Computed values

cubic Au3Si (Pm-3m) by HSE06 => formation energy 0.23 eV/atom